Calculated properties

When the Σ49 (9-14)[11-2] symmetric tilt grain boundary in bcc Nb is calculated with r2SCAN (remark: a lower structure may exist), the shortest Nb–Nb interatomic distance is 2.56 angstrom.
When m-Nb₁₂O₂₉ is calculated with rev-vdW-DF2 (remark: has imaginary modes; open d shells are described poorly without a U), the minimum Nb-Nb distance is 3.315 angstrom, the nearest Nb–O separation is 1.762 angstrom and the minimum O-O distance is 2.580 angstrom.
When anti-NiAs-type niobium nitride is calculated with rev-vdW-DF2, the minimum Nb-Nb distance is 2.974 angstrom, the minimum N-N distance is 2.779 angstrom and the nearest N–Nb separation is 2.209 angstrom.